DFT results

Q: What does r2SCAN ΔSCF give for an O atom (neighbours Ga at 1.82 Å (which has 4 O), In at 2.14 Å (6 O), In at 2.22 Å (5 O), In at 2.62 Å (5 O); 2.41 Å from the defect) at an O vacancy holding one H (charge +1; as H on metal; the missing O was bonded to 2 In and 1 Ga; nearest metals Ga at 1.8 Å, In at 2.0 Å, In at 2.4 Å, Zn at 3.2 Å and Zn at 3.3 Å) in amorphous InGaZnO4 (cooled at 3 K/ps) (remark: not checked against measurements; a learned potential made the glass; without the cell's charged background, about 0.2 eV higher per unit of positive charge)?
A: The O 1s core-level binding energy shift relative to the O average in the defect-free film is 0.36 eV.